monoclinic HfO2 in P21/c, N on O's site next to Y on Hf's site, charge -1, spin 1/2, on the O site with 4 Hf at a mean 2.20 Å, about C1 symmetry, nucleus: O with 3 Hf at 2.04 to 2.15 Å, 2.79 Å from the atom with the most spin
functional: PBEsol on HSE06 geometries
remark: this charge is never the stable one
isotropic ¹⁷O hyperfine coupling a: -6.47 MHz
axial ¹⁷O hyperfine coupling b (A∥ = a + 2b): -7.51 MHz
quadrupole coupling eQVzz/h of ¹⁷O: -0.53 MHz
net spin on the atom (in its Voronoi cell): 0.048 electrons